First-principles data

CsBaSb (space group No. 189) by HSE06 hybrid DFT -> calculated direct band gap 0.99 eV, calculated band gap with SOC 0.95 eV
CuAlGeSiAs4 (space group I-4) by HSE06 hybrid DFT -> calculated direct band gap 1.52 eV, ρ 4.70 g/cm^3, formation energy ΔE$_{cp}$ relative to the most competing phases 1 meV/atom
MgGa2SiN4 (space group Pmn21) by HSE06 hybrid DFT -> calculated direct band gap 4.53 eV, calculated band gap with SOC 4.45 eV
Hg$_2$WO$_4$ (space group No. 15) by HSE06 hybrid DFT -> calculated direct band gap 3.13 eV, calculated band gap with SOC 2.98 eV, ρ 9.17 g/cm^3, formation energy ΔE$_{cp}$ relative to the most competing phases -30 meV/atom